Simulation summary

GGA-PBEsol run on L10 MnGa [P4/mmm], under +1.5% of biaxial strain in the (001) plane finished: density of states within about 0.4 eV of the Fermi energy = 0.533 states/eV per atom, spin polarization near the Fermi level = -35.38 %, maximum atom-resolved spin moment = 2.361 Bohr magnetons
GGA-PBE run on skutterudite NiSb3 finished: density of states within about 0.4 eV of the Fermi energy = 0.525 states/eV per atom
r²SCAN run on TaNb3C2N2 [Pm], B substituting for C (next to 4 Nb and 2 Ta), 25% B finished: density of states within about 0.4 eV of the Fermi energy = 0.542 states/eV per atom
revPBE run on D022 TiAl3 [I4/mmm] finished: density of states within about 0.4 eV of the Fermi energy = 0.442 states/eV per atom
r²SCAN run on Hf3N5Zr2 [C2/m], neutral interstitial N, 30 atoms per supercell finished: density of states within about 0.4 eV of the Fermi energy = 0.251 states/eV per atom
r²SCAN run on bcc Mo, substitutional Sn impurity, 1 of 32 replaced finished: density of states within about 0.4 eV of the Fermi energy = 0.562 states/eV per atom
AM05 run on rock-salt NTi (remark: doubtful: the k-mesh, or the interpolation on it, may be too coarse) finished: density of states within about 0.4 eV of the Fermi energy = 0.394 states/eV per atom
vdW-DF2 run on InAlCTe [R3m], neutral In vacancy, 28-atom cell finished: density of states within about 0.4 eV of the Fermi energy = 0.237 states/eV per atom
MS2 run on WMo2VS8 [Pmm2], neutral V-on-Mo antisite (site 2 of 2), 24-atom cell (remark: doubtful) finished: density of states within about 0.4 eV of the Fermi energy = 0.345 states/eV per atom
r²SCAN run on body-centered cubic Ta, neutral single vacancy, 32 atoms per supercell finished: density of states within about 0.4 eV of the Fermi energy = 1.138 states/eV per atom
DFT-LDA run on N2TiZr [P4/mmm], O atom occupying a N lattice site (next to 4 Ti and 2 Zr), 12.5% O-doped finished: density of states within about 0.4 eV of the Fermi energy = 0.372 states/eV per atom
GGA-PBE run on Ge3C [P3m1], In substituting for Ge (next to 4 Ge), 1 in 27 finished: density of states within about 0.4 eV of the Fermi energy = 0.221 states/eV per atom